| compound | case | functional | Hirshfeld charge on the SH group [e] | Hirshfeld charge on the C atom that bears no H [e] | least positive Hirshfeld charge on one CH group [e] | most positive Hirshfeld charge on one CH group [e] |
|---|---|---|---|---|---|---|
| gaseous PhSH | name: benzenethiol | ωB97X-D3(BJ) | 0.02 | -0.03 | -0.01 | 0.00 |